Simulation summary

## amorphous InGaZnO4, O atom (bonded to 2 In, 1 Ga and 1 Zn; to 1 In, 1 Ga and 1 Zn without the defect; 3.63 Å from the defect) at an O vacancy (charge +2; the missing O was bonded to 1 In and 3 Zn; nearest metals Zn at 2.0 Å, In at 2.2 Å, Zn at 2.4 Å, Zn at 2.7 Å and Zn at 3.3 Å)
r²SCAN results
remark: not checked against measurements; a learned potential made the glass; includes a lasting rearrangement of the glass; without the cell's charged background, about 0.2 eV higher per unit of positive charge; with the core hole its sign may differ
initial-state O 1s core-level binding energy shift relative to the O average in the defect-free film: 0.26 eV
O 1s BE shift (initial state only, same atom, defective minus pristine): 0.20 eV